First-principles data

OH-terminated α-cristobalite SiO₂(101), 4.9 single SiOH/nm², reaction O-Ni(acac)* + HCOOH → O-Ni(O2CH)* + Hacac (co-reactant's ligand exchange; following O-H* + Ni(acac)2 → O-Ni(acac)* + Hacac; the grafted Ni is bonded to one O and one OH of the surface), slab model with a 1.63 nm² lateral cell / HSE06-D3(BJ)//r2SCAN+rVV10 (remark: r2SCAN+rVV10 missed its lab check on barriers) / energy barrier measured from the adsorbed state 0.99 eV / E_TS relative to separated reactants -0.17 eV / reverse reaction barrier relative to the adsorbed product state 0.05 eV / energetic span of the reaction path, desorption included (largest rise from any state to a later one) 1.94 eV